Calculated properties

1. Ti4MoWC4 in Pm: PET-MAD-S 1.6 (machine-learned potential) frequency of the lowest Γ-point optical mode (negative values denote imaginary frequencies) 103.7 1/cm
2. SrAuCuGe2 in I-4m2, +2.25% biaxial strain in the (001) plane, other dimensions held: r²SCAN calculated electronic band gap 0.00 eV
3. chalcopyrite MgSnAs2: HSE06 volume per atom 27.6 Å³ per atom
4. Nb2RuMo in Pmmm: vdW-DF2 average DOS within approximately ±0.2 eV of the Fermi level 0.877 states/eV per atom, average v_F 3.624 10⁵ m/s, G_Hill 73.36 GPa, polycrystalline Young's modulus (Hill) 195.5 GPa, Poisson's ratio (Voigt–Reuss–Hill average) 0.333, polycrystalline longitudinal elastic wave velocity v_l 5.662 km/s